First-principles data

[r2SCAN] non-crystalline In2O3, In atom (bonded to 5 O at 2.09 to 2.22 Å), no defects, quench #1 (remark: such values missed their lab check, which had only other elements; a learned potential made the glass): QCC C_Q for In-115 = 196 MHz, ηQ = 0.87
[LC-ωPBE-D3(BJ)/SMD//B3LYP-D4] Si–O bond cleavage by HF in the low-k organosilicate cluster model Si(CH3)2(OH)-OSiH3 in aqueous solution, extra explicit waters: 3, etchant: 1 M, mechanism: associative (remark: this method missed its lab check): ΔG of the reactant complex vs. separated reactants (25 °C) = 24.2 kJ mol⁻¹, Gibbs free energy of the first transition state (Si-F bond formation and 3 H transfers) relative to the separated reactants at 25 °C = 85.0 kJ mol⁻¹, relative free energy ΔG of the adduct IM1 at 25 °C (separated reactants taken as zero) = 76.1 kJ mol⁻¹, relative Gibbs energy of the adduct INT2 (25 °C, separated reactants as zero) = 78.9 kJ mol⁻¹, Gibbs free energy of the product complex relative to the separated reactants at 25 °C = 14.8 kJ mol⁻¹